Computed values

Task: estimate the DFT-r2SCAN result for monoclinic AuKH<sub>2</sub>F<sub>8</sub> [C2/m].
Answer: electron mass parallel to the b-axis 5.1 m₀ and m<sub>e</sub>*[100] 8.1 m₀